Simulation summary

The etch step (*Ge)3GeCl + H2O(g) + H2O(g) → (*Ge)3Ge(OH) + HCl(g) + H2O(g) (H2O replacing Cl, with a second H2O as the proton's relay) on Ge(111), with one Cl on each top Ge atom (1.25 nm² cell) was studied in r2SCAN+rVV10 (remark: its k-points omit Γ, so the gap may be too wide), where its E_HOMO − E_vac of the slab before reaction equals -6.27 eV, its vacuum-referenced lowest unoccupied eigenvalue of the slab prior to the step equals -4.91 eV and its slab HOMO energy vs. vacuum after reaction, with any gas-phase product removed equals -6.22 eV.

the aqueous cleavage of the Ga-O bond of [Ga(OH)3-OSi(OH)3]⁻ (a cluster model of a silicate of Ga) by acid hydrolysis with H3O⁺ (1 M etchant, +3 explicit H2O, hydrolytic cleavage) was studied in B3LYP-D4/C-PCM (remark: this method missed its lab check; the metal has fewer neighbors than in many solids, so may react far more easily than its film; the metal may hold too few waters; ωB97M-V's barriers on metals are below measured ones; forms with a further bridge, which can be much lower, were left out), where its increase in Gibbs energy at 25 °C across the pair of points setting the barrier in ωB97M-V equals 42.6 kJ mol⁻¹.

wz-GaN:Mg,Mo with 25% Mg and 8.33% Mo as percentages of all cation sites (0 GPa, Ga32Mg12Mo4N48 quasirandom supercell, single configuration) was studied in r2SCAN+rVV10 (remark: the gap is narrow, which makes responses unsure), where its average Z*_Born(Ga) for directions perpendicular to c equals 2.72 e, its mean Z*∥(Ga), parallel to c equals 2.84 e, its average Z*_Born(Mo) for directions perpendicular to c equals 3.39 e, its mean Z*∥(Mo), parallel to c equals 4.09 e, its average Z*_Born(Mg) for directions perpendicular to c equals 1.93 e and its mean Z*∥(Mg), parallel to c equals 2.06 e.

Within rev-vdW-DF2, two adjacent S vacancies on the same face of suspended single-layer 1T-PtS2 (remark: such values missed their lab check) is found to have a (1+/0) level relative to the valence band maximum of 0.21 eV, a (1+/0) level's depth below the conduction band minimum of 1.55 eV, a vacuum-aligned ε(+1/0) of -6.36 eV, a (0/1−) level relative to the valence band maximum of 1.73 eV, a (0/1−) level's depth below the conduction band minimum of 0.03 eV and a vacuum-aligned ε(0/-1) of -4.84 eV.

Within r2SCAN meta-GGA, an O atom (bonded to 2 Ga and 1 Zn; 2.84 Å from the defect) at an O vacancy holding one H (charge -1; as H on metal; the missing O was bonded to 2 Ga and 2 Zn; nearest metals Ga at 1.8 Å, Zn at 2.6 Å, Zn at 2.8 Å, Zn at 3.3 Å and Zn at 3.4 Å) in amorphous Ga-Zn-O with Ga:Zn = 1:2 (remark: not checked against measurements; a learned potential made the glass; metals trap two of the electrons, and in HSE06 such forms are almost never as stable as charge +1; includes a lasting rearrangement of the glass; without the cell's charged background, about 0.2 eV higher per unit of positive charge; with the core hole its sign may differ) is found to have an initial-state O 1s core-level shift (CLS) from the mean O binding energy in the defect-free film of 0.13 eV and an initial-state chemical shift of the O 1s XPS binding energy from the same atom's defect-free value of -0.16 eV.

Within r2SCAN+rVV10, a 3-layer stack of BN in Ab Bc Ca stacking (sites lettered from the bottom, anions in capitals) is found to have a vdW gap d_vdW between layers 1 and 2 from the bottom (atomic plane to atomic plane) of 3.280 angstrom and a vdW gap d_vdW between layers 2 and 3 from the bottom (atomic plane to atomic plane) of 3.280 angstrom.

polar orthorhombic (Pca21) Hf0.5Zr0.5O2 with Mg on 6.25% of the cation sites and compensating vacancies on 3.12% of the O sites (cell relaxed to zero stress, single Hf15Zr15Mg2O62 SQS, all units switched together via the tetragonal structure) was studied in GGA-PBEsol (remark: not checked against measurements; the tetragonal structure is distorted), where its polarization reversal barrier equals 31.8 meV per formula unit, its end-point energy difference of the switching path (final minus initial) at fixed dopant arrangement equals 5.0 meV per formula unit and its Ps along c (ΔP/2) equals 46.3 μC cm⁻².

the Te–Ta pair (neutral atoms, isolated) (lowest electronic state found, unrestricted calculation) was studied in scalar-relativistic ωB97M-V (remark: unlike r2SCAN's), where its number of spin-up minus spin-down electrons with the atoms 0.4 Å apart equals 3.

F at a vacancy trap on the Ti sublattice of tetragonal AlTiN2 [I41/amd] (F next to 2 Ti and 5 N and 1 Al, one Al atom moved from its own site to a site of Ti, including the vacancy's formation, F taken from F2 gas, removed Ti referred to the pure element) was studied in PBEsol on rescaled r2SCAN geometries (remark: not checked against measurements), where its solution energy without ZPE correction equals 3.55 eV and its heat of solution with the ZPE correction calculated in r2SCAN equals 3.59 eV.

single Cu atom on suspended single-layer 1T-HfSe2 with one V_Se in the top face (where the adatom comes to rest after approaching the upper face) was studied in r2SCAN+rVV10, where its net Bader charge of Cu equals -0.43 e and its nearest-neighbour Cu–Hf distance equals 2.75 angstrom.

The band of the O-H stretch of hydrogen-bonded OH bonded to Ta (one mode per cell) on amorphous Ta2O5 surface with 4.7 OH groups per nm² (cell covering 1.3 square nanometres) was studied in GGA-PBEsol (remark: not checked against measurements; one small patch, and a learned potential made the glass; rough, from few k-points), where its infrared band strength per cell, summed over the two in-plane axes equals 1800 km/mol.

the reaction RhO(EtCp)* → Rh(EtCp)* + O* on Rh(211) was studied in r2SCAN+rVV10//rev-vdW-DF2 (remark: the same calculation in rev-vdW-DF2 missed its lab check; a bond is so stretched that an adsorbate may be little more than its pieces; the barrier may be far too high, as the path may not begin at the reactant's lowest pose; the slab's lower magnetic state isn't used), where its activation energy (Ea) relative to the adsorbed reactant state equals 0.58 eV.